DFT results

Compound	Space group	Case	Method	Remark	Result
Zr2InAl	P4/mmm	-	DFT-HSE06	-	lowest optical phonon at the zone centre (negative if imaginary) 100.8 cm⁻¹
AlB2	P6/mmm	-	DFT-r2SCAN	-	resistivity times mean free path, ρλ (along c) 6.733 10⁻¹⁶ Ω m²
orthorhombic Al5NbTi2	Pmmm	-	HSE12s	without LO-TO splitting	top optical phonon 364 cm⁻¹
trigonal MoAl2Ba3O9	P-3m1	at p = 2 GPa	PET-OMAD-S (machine-learned potential)	without LO-TO splitting	top optical phonon 735 cm⁻¹
hexagonal VLiTe2	P6_3/mmc	+2% (0001) biaxial strain	DFT-r2SCAN	without LO-TO splitting	top optical phonon 320 cm⁻¹
zinc-blende boron nitride	-	+3.6% uniaxial deformation along [001], cell otherwise fixed	PBEsol+D3	-	lowest optical phonon at the zone centre (negative if imaginary) 1027 cm⁻¹
rhombohedral Ga4In3P7	R3m	-	DFT-PBEsol	-	lowest optical phonon at the zone centre (negative if imaginary) 35.71 cm⁻¹
orthorhombic Ba4SeTe3	Pmmm	-	DFT-HSE06	-	volume 42 Å³ per atom
tetragonal ZnRh2Nb	I4/mmm	-	DFT-PBEsol	-	resistivity times mean free path, ρλ (mean over directions) 12.47 10⁻¹⁶ Ω m²; resistivity times mean free path, ρλ (in the basal plane) 29.96 10⁻¹⁶ Ω m²; resistivity times mean free path, ρλ (along c) 5.753 10⁻¹⁶ Ω m²; Poisson's ratio (Hill average) 0.341; longitudinal speed of sound in a polycrystal 5.689 km/s; transverse speed of sound in a polycrystal 2.796 km/s
rhombohedral HgMgSeTe	R3m	-	DFT-r2SCAN	-	density 5.783 g/cm³; mean distance to the nearest neighbour 2.692 Å; lattice constant a 4.449 Å; lattice constant c 21.68 Å; mean distance from the Hg site to its 4 nearest neighbours 2.767 Å
tetragonal Ta2Ge	I4/mmm	-	HISS	-	volume 17 Å³ per atom
Hf2SiGeO8	I-4m2	-	SevenNet-0 (machine-learned potential)	-	volume 11 Å³ per atom
cubic BiGaMg	F-43m	-	TM	-	energy of formation 0.0 eV per atom
trigonal Al3NPAs	P3m1	-0.5% (11-20) biaxial strain	PET-OMAD-S (machine-learned potential)	-	volume 17 Å³ per atom
In3Ga2P4Sb	Cm	-	GLLB-SC	-	calculated smallest direct gap 0.982 eV
Li2InBiTe4	P2/m	-	BEEF-vdW	-	calculated band gap 0.0 eV
hexagonal Ga3Rh2Ba	P6/mmm	-	MVS	-	calculated band gap 0.0 eV
orthorhombic AuPd2	Immm	-	PET-OMat-S (machine-learned potential)	-	energy of formation -0.1 eV per atom
SrAg2Se2	P-3m1	-	HISS+SOC	-	elastic constant C13 34.14 GPa; elastic constant C33 83.18 GPa; elastic constant C44 19.50 GPa; Poisson's ratio (Hill average) 0.309; longitudinal speed of sound in a polycrystal 3.644 km/s; transverse speed of sound in a polycrystal 1.916 km/s
orthorhombic Mo2BaO4	Imma	-	BEEF-vdW	-	energy of formation -1.8 eV per atom
NbPtSi	Pnma	-	DFT-PBEsol	-	bulk modulus 236 GPa
tetragonal Co2CdP2	I4/mmm	+0.75% (100) biaxial strain	DFT-HSE06	without LO-TO splitting	top optical phonon 509 cm⁻¹
rhombohedral Ge5C3	R3m	-	DFT-r2SCAN	-	density of states within about 0.2 eV of the Fermi level 0.172 states/eV per atom
Al3P2As	P-4m2	-	GFN1-xTB (tight binding)	-	bulk modulus 69 GPa
tetragonal Ag2KRbSe2	P4mm	-	vdW-DF-C09	without LO-TO splitting	top optical phonon 151 cm⁻¹
monoclinic AlGaB2N4	Cm	-	PET-MAD-S 1.6 (machine-learned potential)	without LO-TO splitting	top optical phonon 973 cm⁻¹
monoclinic Bi2SnIn2	C2/m	-	DFT-r2SCAN	without LO-TO splitting	top optical phonon 110 cm⁻¹
Cu2AlGa3O8	R-3m	-	DFT-HSE06	doubtful	calculated band gap 2.5 eV
tetragonal perovskite potassium niobate	-	-4.5% uniaxial deformation along [001], cell otherwise fixed	DFT-PBEsol	-	calculated band gap 1.6 eV
MgSnP2	I-42d	-	DFT-HSE06	-	volume 25 Å³ per atom
hexagonal LaHCl2	P6_3/mmc	-	rVV10	-	lowest optical phonon at the zone centre (negative if imaginary) 25.75 cm⁻¹
FeCoB2	Imm2	-	DFT-r2SCAN	-	density of states within about 0.2 eV of the Fermi level 0.439 states/eV per atom; mean Fermi velocity 2.871 10⁵ m/s; shear modulus (Hill average) 120.9 GPa; Young's modulus (Hill average) 315.8 GPa; Poisson's ratio (Hill average) 0.306; longitudinal speed of sound in a polycrystal 7.988 km/s